First-principles data

Formula	Symmetry	Functional	Remark	Enthalpy of mixing ΔH_mix with respect to pure Fm-3m calcium and Fm-3m lead [meV atom⁻¹]
CaPb	P4/mmm	PBE	doubtful: the cell and its end members may not have kept one structure	-534.0